single Cu adatom at an A-type step on Cu(111) with Co in every other edge site / DFT (PBEsol) (remark: the same calculation in r2SCAN+rVV10 missed its lab check on metal adatoms; the added element's arrangement is assumed) / ΔE_ads at the bottom of the step, from the free atom (negative for exothermic adsorption) -3.870 eV